First-principles data

Crystal	Symmetry	System	Theory	CBM effective mass [m_e]
BeHgSiGeAs4	I-4	SL with (m, n) = (3, 3)	DFT (r2SCAN)	0.28